First-principles data

La2Rh3Ni [R-3m]
functional: GGA-PBEsol
heat of formation: -0.6 eV/atom

MgCd3Hg2S6 [P3m1]
functional: r²SCAN
heat of formation: -0.8 eV/atom